Simulation summary

compound, space group, case, functional, remark, result
Sn3Si5Ge8, R3m, -, HSE12s, -, electronic DOS in a window of about ±0.4 eV centered on the Fermi energy 0.025 states/eV per atom
Hf2NbAl, #123, -, rev-vdW-DF2, -, electronic DOS in a window of about ±0.4 eV centered on the Fermi energy 1.008 states/eV per atom
L10 PtMn, -, "Si_Pt center, 1 in 16", r²SCAN, "doubtful: the run may have ended in a false, metastable or unconverged electronic or spin state", electronic DOS in a window of about ±0.4 eV centered on the Fermi energy 0.355 states/eV per atom; largest local spin magnetic moment μ_spin 4.005 Bohr magnetons
Ru3Pt, P63/mmc, "Cu substituting for Ru, 1 in 18", r²SCAN, -, electronic DOS in a window of about ±0.4 eV centered on the Fermi energy 1.051 states/eV per atom
CaNi2SiAs, #107, "neutral As_i center, 25-atom cell", PBEsol, -, electronic DOS in a window of about ±0.4 eV centered on the Fermi energy 0.451 states/eV per atom
W2Mo5, #139, -, mBEEF, -, electronic DOS in a window of about ±0.4 eV centered on the Fermi energy 0.563 states/eV per atom
Hf5TiC6, #164, "neutral B_i center, 36-atom cell", TM, -, electronic DOS in a window of about ±0.4 eV centered on the Fermi energy 0.197 states/eV per atom
La2Pd4ZnAl3, #21, "Y_La center, 1 in 8", vdW-DF3-opt1, -, electronic DOS in a window of about ±0.4 eV centered on the Fermi energy 0.682 states/eV per atom
Mg5Pt6Al, #71, -, r²SCAN+SOC, -, electronic DOS in a window of about ±0.4 eV centered on the Fermi energy 0.208 states/eV per atom
Pa3P4, #220, "neutral V_Pa center, 28-atom cell", HSE06, -, electronic DOS in a window of about ±0.4 eV centered on the Fermi energy 0.698 states/eV per atom
TaRu3B, #221, -, r²SCAN+D3(BJ), -, electronic DOS in a window of about ±0.4 eV centered on the Fermi energy 0.277 states/eV per atom
orthorhombic MnAl6, -, -, TM, -, electronic DOS in a window of about ±0.4 eV centered on the Fermi energy 0.343 states/eV per atom
MgIrCuAl, F-43m, "neutral Ir-on-Cu antisite, 32-atom cell", r²SCAN, -, electronic DOS in a window of about ±0.4 eV centered on the Fermi energy 0.362 states/eV per atom
C54 TiSi2, #70, "Bi_Ti center, 1 in 12", HISS, -, electronic DOS in a window of about ±0.4 eV centered on the Fermi energy 0.282 states/eV per atom
TiCoNiCu, #216, "Pt_Ni center, 1 in 8", HSEsol, -, electronic DOS in a window of about ±0.4 eV centered on the Fermi energy 0.327 states/eV per atom
Pt3Au, #12, "Cd_Au center, 1 in 9", PBEsol, -, electronic DOS in a window of about ±0.4 eV centered on the Fermi energy 1.128 states/eV per atom
Ni2As, #225, "Fe_Ni center, 1 in 16", LDA, -, electronic DOS in a window of about ±0.4 eV centered on the Fermi energy 0.786 states/eV per atom; largest local spin magnetic moment μ_spin 0.840 Bohr magnetons
SrCuScN, P4/nmm, -, BLYP, -, electronic DOS in a window of about ±0.4 eV centered on the Fermi energy 0.383 states/eV per atom
V3TaNb2C6, P-1, "W substituting for Nb, 1 in 4", PBEsol, -, electronic DOS in a window of about ±0.4 eV centered on the Fermi energy 0.443 states/eV per atom
Fe2CoGaC, #10, "Hg_Ga center, 1 in 6", HSE12s, -, electronic DOS in a window of about ±0.4 eV centered on the Fermi energy 0.158 states/eV per atom; spin polarization near the Fermi level -18.93 %; total magnetic moment per cell 50.31 Bohr magnetons; largest local spin magnetic moment μ_spin 3.236 Bohr magnetons
Ti4VMo, #38, -, PBEsol, -, electronic DOS in a window of about ±0.4 eV centered on the Fermi energy 1.624 states/eV per atom; highest phonon frequency at q = 0 for the cell used in the calculation 266.5 1/cm
FeTi2Si2, #12, "Ga_Si center (next to 3 Fe, 1 Si and 5 Ti), 1 in 12", LDA, "doubtful: the average over energy may be far from the value at the Fermi level itself, and can even change the other way", electronic DOS in a window of about ±0.4 eV centered on the Fermi energy 0.703 states/eV per atom
Y4SiSeS2, #10, "N_S center (site 1 of 2), 12.5% N", MVS, -, electronic DOS in a window of about ±0.4 eV centered on the Fermi energy 0.285 states/eV per atom
L12 TiPt3, -, "Ba_Ti center, 1 in 8", r²SCAN, doubtful, electronic DOS in a window of about ±0.4 eV centered on the Fermi energy 0.411 states/eV per atom